DFT results

We ran PBE on SnSi2 (C2/m, #12) and found that its lattice constant a is 13.63 Å, its lattice parameter b is 4.131 Å, its c lattice constant is 5.878 Å, its theoretical density is 3.877 g/cm^3, its ⟨d_NN⟩ is 2.443 Å and its ∠(a, c) of the conventional cell is 115.1 deg.
We ran PBEsol on Y4Sc3InN8 (P2/m) and found that its lattice constant a is 5.728 Å, its lattice parameter b is 3.325 Å, its c lattice constant is 10.99 Å, its theoretical density is 5.766 g/cm^3, its ⟨d_NN⟩ is 2.311 Å and its ∠(a, c) of the conventional cell is 99.37 deg.